DFT results

Q: What does r²SCAN give for dilute B incorporated on the C sublattice (BC) in CDy₅Ge₃ in P6₃/mcm, #193 (remark: Another defect let the crystal relax to a form that is 6 meV per atom lower, so the crystal may be unstable, though in a metal so small a gain may come from the sampling of k-points)?
A: The dissolution enthalpy under solute-saturated conditions is 0.94 eV and the ΔV is 4.8 Å³ per solute atom.